thermal ALD of CoSi on Co/Si-terminated CoSi(100) from Co(iPr-amd)2, then SiH4, then H2, doses: 10 Pa for 2 s then 100 Pa for 10 s then 100 Pa for 10 s, with 5 s purges, iPr-amd: N,N'-diisopropylacetamidinate by a mean-field microkinetic model on r²SCAN+rVV10//rev-vdW-DF2 (worse than guessing on published processes) (remark: this model missed its lab check; growth from the precursor alone may be false; the precursor already loosens a ligand as it lands; the model has no sink for the precursor's carbon, so any that stays limits growth; the precursor may be bound too weakly, as this method favours another spin; the slab's lower magnetic state isn't used; self-limited growth, off the film's composition) => net Co atom uptake per ALD cycle at 300 °C 3.0 atoms/nm², net Si atom uptake per ALD cycle at 300 °C 6.1 atoms/nm², net Co atom uptake per ALD cycle at 400 °C 1.5 atoms/nm², net Si atom uptake per ALD cycle at 400 °C 3.0 atoms/nm²
CoSi$_{2}$ growth by thermal ALD from the tetramethylethylenediamine complex Co(tmeda)Cl$_{2}$ followed by SiH$_{3}$Cl on a CoSi$_{2}$(110) surface terminated by both Co and Si, doses: 10 Pa for 2 s then 100 Pa for 10 s, with 5 s purges, tmeda: tetramethylethylenediamine by a mean-field microkinetic model on optB88-vdW//rev-vdW-DF2 (worse than guessing on published processes) (remark: this model missed its lab check; growth from the precursor alone may be false; the model has no sink for the precursor's carbon, so any that stays limits growth; some by-products' volatility is assumed; self-limited growth; the amount may depend on the film's assumed reach) => net Co atom uptake per ALD cycle at 300 °C 24 atoms/nm², net Si atom uptake per ALD cycle at 300 °C 48 atoms/nm²